initially bare anatase TiO2(101), after adsorbing 5.2 HCl per nm², 1.16 nm² cell by r2SCAN+rVV10 (remark: from a provisional projection) => ICOHP(H-O), mean for added H bonded to 1 O -9.22 eV, ICOBI-derived mean bond order of H–O bonds formed by added H having 1 O in the first coordination shell 0.76
restructured pre-fluorinated monoclinic ZrO₂(-111) carrying F, following adsorption of 4.5 HF molecules per nm², simulation cell with a 1.33 nm² cross-section parallel to the surface by r2SCAN+rVV10 (remark: a rebuilt layer, which a real surface needn't reach; from a provisional projection) => ICOHP(H-O), mean for added H bonded to 1 O -9.43 eV, ICOBI-derived mean bond order of H–O bonds formed by added H having 1 O in the first coordination shell 0.76
initially bare monoclinic HfO2(-111), after adsorbing 10.7 HBr per nm², 1.31 nm² cell by r2SCAN+rVV10 (remark: a rebuilt layer, which a real surface needn't reach; from a provisional projection) => ICOHP(H-O), mean for added H bonded to 1 O -8.27 eV, ICOBI-derived mean bond order of H–O bonds formed by added H having 1 O in the first coordination shell 0.66
HBr-adsorbed bixbyite In₂O₃(111) (0.6 HBr/nm², initially bare), simulation cell with a 1.78 nm² cross-section parallel to the surface by r2SCAN+rVV10 (remark: from a provisional projection) => ICOHP(H-O), mean for added H bonded to 1 O -9.30 eV, ICOBI-derived mean bond order of H–O bonds formed by added H having 1 O in the first coordination shell 0.82
reorganized amorphous SiO₂ surface with free OH sites after HF adsorption to a coverage of 2.8 nm⁻², simulation cell with a 1.45 nm² cross-section parallel to the surface by r2SCAN+rVV10 (remark: a rebuilt layer, which a real surface needn't reach; from a provisional projection; one patch of a glass that a learned potential made) => ICOHP(H-O), mean for added H bonded to 1 O -9.31 eV, ICOBI-derived mean bond order of H–O bonds formed by added H having 1 O in the first coordination shell 0.77